Calculated properties

r2SCAN predicts that NiZnAl4 (space group P4/mmm) (spin-orbit: if heavy) has a phonon-limited resistivity at 300 K along the best direction of 6.71 μΩ cm, a ratio of the highest to the lowest resistivity by direction of 1.55, a phonon-limited resistivity at 77 K by Ziman's formula in r2SCAN, with any correction for spin-orbit coupling of 1.01 μΩ cm, a rise of the phonon-limited resistivity with temperature at 300 K in r2SCAN, with any correction for spin-orbit coupling of 0.380 % per K, a Drude lifetime of the electrons at 300 K in r2SCAN, with any correction for spin-orbit coupling of 10.8 fs and a plasma energy in r2SCAN, with any correction for spin-orbit coupling of 7.73 eV.

r2SCAN gives FeNi2BeB2 (space group Fmm2) a bulk modulus of 235 GPa.

r2SCAN gives Nb1 O4 Rh1 (space group I41md, No. 109) a density of 6.41 g/cm³, an energy above competing phases of 12 meV/atom and a cohesive energy of 5.92 eV/atom.

r2SCAN predicts that Co1 Cu1 Ge2 Zr2 (space group I-42d, No. 122) has a net magnetic moment of 0.0 μB per atom.

isotropic Eliashberg theory in r2SCAN gives C8 Mo1 Nb6 Ti1 (space group Fm-3m, No. 225) (spin-orbit: if heavy) a superconducting temperature by isotropic Eliashberg theory of 11.4 K.

r2SCAN predicts that BaS8 (space group C2) has a calculated band gap of 2.1 eV.

r2SCAN+rVV10 predicts that the (103) face of Bi3 Rh1 (space group Pnma, No. 62) has a surface energy of 0.5 J/m².

r2SCAN predicts that LiPdBi (space group P63/mmc) has a volume of 19 Å³ per atom.

r2SCAN+rVV10 predicts that SrY3Te3I2 (space group P3m1) has a width of the clear window above the lowest plasmon of 0.00 eV, a width of the hyperbolic range of photon energy of 0.47 eV, a chroma C* of 13, a lightness L* of 35, a redness a* of 12 and a yellowness b* of -5.

r2SCAN+rVV10 predicts that B1 H4 P1 (space group Pmn21, No. 31) has a shear modulus of 11 GPa and a Young's modulus of 28 GPa.

HSE06 gives Hg1 Mo1 Te2 (space group P-6m2, No. 187) a calculated band gap of 1.5 eV.

r2SCAN predicts that Ag4 Li1 (space group I4/mmm, No. 139) has a phonon-limited resistivity at 300 K along the best direction in r2SCAN of 3.15 μΩ cm, a ratio of the highest to the lowest resistivity by direction in r2SCAN of 1.47, a phonon-limited resistivity at 77 K by Ziman's formula in r2SCAN of 0.63 μΩ cm, a rise of the phonon-limited resistivity with temperature at 300 K in r2SCAN of 0.363 % per K, a Drude lifetime of the electrons at 300 K in r2SCAN of 20.9 fs and a plasma energy in r2SCAN of 8.16 eV.